compound & symmetry & case & functional & calculated band gap [eV] \\
\hline
RbPtO$_{6}$Br & P312, #149 & in the unit cell of RbPtO$_{6}$I & CAM-B3LYP & 5.58 \\